Computed values

Pd8AsP2 in C2/m, monoclinic was studied in DFT-r2SCAN, where its interband ε2 (0.5 eV) equals 60, its interband ε2 (0.75 eV) equals 39, its interband ε2 (1 eV) equals 32, its interband ε2 (1.25 eV) equals 25, its interband ε2 (1.5 eV) equals 25 and its interband ε2 (2 eV) equals 19.
Within DFT-r2SCAN, Ni3Rh2 in R-3m, rhombohedral is found to have a resistivity times mean free path along worst axis of 8.82 ×10⁻¹⁶ Ω m² and a spin polarisation of current of 18 %.
Within DFT-r2SCAN, CeRh2B2C in I4/mmm is found to have an electrons per atom (filled shells, Ce 5d) of 1.9, a band centre from the Fermi level (filled shells, Ce 5d) of -3.21 eV, an electrons per atom (filled shells, Ce 4f) of 1.0, a band centre from the Fermi level (filled shells, Ce 4f) of -0.84 eV, an electrons per atom (filled shells, Rh 4d) of 8.1 and a band centre from the Fermi level (filled shells, Rh 4d) of -2.82 eV.
Pd4SnSb12 in Im-3, cubic was studied in r²SCAN+rVV10, where its formation energy equals -0.18 eV/atom.